Calculated properties

rhombohedral Mn2AuC (R-3m); TM (remark: doubtful: it includes the strain energy of another functional's geometry); energy of formation: -0.07 eV per atom
orthorhombic Y3LuS3O4 (Amm2); DFT (PBEsol); volume: 16.2 Å³ per atom
1T-NbS2; DFT-LDA; volume: 17.8 Å³ per atom
tetragonal Cu4MnSe4 (001) (I-42m), 22.2 Å thick film; r2SCAN meta-GGA; net moment: 0.35 μB per atom
YPd2Sn2 (P4/nmm); PET-OMat-S (machine-learned potential) (remark: without LO-TO splitting); top optical phonon: 220 cm⁻¹
tetragonal CaCu2Sb2O4Se2 (I4/mmm), neutral Se self-interstitial (Se_i), supercell size: 44 atoms; N12; density of states within about 0.4 eV of the Fermi level: 0.290 states/eV per atom
orthorhombic RuCo4Si5 (Cmmm); PET-OMat-S (machine-learned potential); bulk modulus: 205 GPa
tetragonal Pd4Bi3 (I4/mmm), neutral interstitial C atom (C_i), supercell size: 35 atoms; HISS; density of states within about 0.4 eV of the Fermi level: 0.320 states/eV per atom